Calculated properties

the Pt-Zn compound Pt8Zn3 (C2/m, no. 12) was studied in DFT-r2SCAN, where its calculated density equals 17.80 g cm⁻³, its mean nearest-neighbour (NN) spacing equals 2.700 angstrom, its unit cell dimension a equals 8.763 angstrom, its cell parameter along the b axis equals 3.857 angstrom, its lattice parameter c equals 10.10 angstrom and its cell angle beta (conventional cell) equals 106.2 degrees.

the La-Zn-Al compound LaZnAl (Imm2, no. 44) was studied in DFT-r2SCAN, where its unit cell dimension a equals 4.675 angstrom, its cell parameter along the b axis equals 7.764 angstrom, its lattice parameter c equals 7.609 angstrom, its calculated density equals 5.562 g cm⁻³, its mean nearest-neighbour (NN) spacing equals 2.820 angstrom and its shortest interatomic distance equals 2.645 angstrom.